Simulation summary

With r2SCAN meta-GGA, we obtain for tetragonal TaBAsO (#129) an enthalpy of formation of -0.26 eV per atom.
Calculations on rhombohedral Cu2TeBr6 (#148) with MACE-MPA-0+D3(BJ) (machine-learned potential) yield a bulk modulus B of 18 GPa.
Calculations on monoclinic Sr2MgI6 (#12) with rev-vdW-DF2 yield a bulk modulus B of 13 GPa.
With mTASK, we obtain for rhombohedral silver cyanide (#160) ((11-20) in-plane biaxial strain of -0.5%) a CBM effective mass of 0.69 m0.
Calculations on V3NbRu2 (P4/mmm) with SevenNet-l3i5 (machine-learned potential) yield a shear modulus (VRH average) of 38.27 GPa, a Hill Young's modulus EH of 109.1 GPa, an elastic tensor component C11 of 309.0 GPa, an elastic tensor component C12 of 237.8 GPa, an elastic tensor component C13 of 206.0 GPa and an elastic tensor component C33 of 291.7 GPa.
With mBEEF, we obtain for tetragonal Sc4ZrAg (#123) ((001) in-plane biaxial strain of +2.4%) a N(E) within ~0.2 eV of EF of 1.355 states/eV per atom.
Calculations on Ca6Al2O (Fm-3m) with HSE06 hybrid DFT yield an average volume per atom of 27.0 Å³ per atom.
Calculations on rhombohedral MgPb3Se2Te2 (#160) ((10-10) in-plane biaxial strain of -1%) with DFT (PBEsol) yield a CBM effective mass of 0.19 m0.